Computed values

Q: What does PBEsol give for Se_Sn[0] (site 4 of 4) in Sn4GeSeTe4 (Cm, #8) (simulation box of 30 atoms)?
A: The mean outward NN displacement Δr around the defect is 0.007 Å and the max. displacement of host atoms is 0.220 Å.

Task: estimate the PBEsol result for Ge_Si[0] in Hf2V2GeSi (P4mm, #99) (simulation box of 24 atoms).
Answer: mean outward NN displacement Δr around the defect 0.019 Å and max. displacement of host atoms 0.027 Å